Calculated properties

- Ga dangling bond (backed by three N) with Si in place of the Ga near the interface of SiO2 on the polar faces of Al0.25Ga0.75N, 0.6 Å deep in Al0.25Ga0.75N, measured from interface 1, its cation face (0001) adjoining SiO2: HISS (remark: one site in one model; one charge is only metastable; the defect moves or rebonds away from this site; the same calculation in HSE06 missed its lab check) -1/-2 trap level above the Al0.25Ga0.75N valence band edge 4.73 eV
- an O vacancy near the interface of Al2O3 on Al0.25Ga0.75N(0001), 1.1 Å into the amorphous Al2O3 from interface 2, the N face, (000-1), of Al0.25Ga0.75N against Al2O3, at a site bonded to 3 Al: hybrid DFT (HSE06) (remark: one site in one model; one charge is only metastable; the glass itself may hold the carrier; the defect moves or rebonds away from this site; not converged with the cell's size; this method missed its lab check) -1/-2 trap level above the Al0.25Ga0.75N valence band edge 4.33 eV, trap depth below the Al0.25Ga0.75N conduction band edge, -1/-2 transition -0.62 eV, ε(-1/-2) − E_VBM, a-Al2O3 5.27 eV, (-1/-2) charge transition level below the CBM of amorphous Al2O3 0.17 eV
- interstitial hydrogen near the interfaces of Si3N4 with the two polar faces of Al0.25Ga0.75N, 3.6 Å into the Al0.25Ga0.75N from interface 1, the metal face, (0001), of Al0.25Ga0.75N against Si3N4, bonded to 1 N at charge +1, bonded to 1 Al + 2 Ga at charge -1: TASK (remark: one site in one model; its depth differs with its charge; the same calculation in HSE06 missed its lab check) +1/-1 trap level above the Al0.25Ga0.75N valence band edge 2.50 eV